Crystal	Symmetry	System	Functional	Result
barium platinum silicide Ba2PtSi	#160	(11-20) face, 8.6 Å thin film	HSE06 hybrid DFT	density of states within about 0.2 eV of the Fermi level 0.798 states/eV per atom
zirconium platinum silicide ZrPtSi2	#63	(001) face, 3.9 Å thin film	r2SCAN+SOC	work function 4.4 eV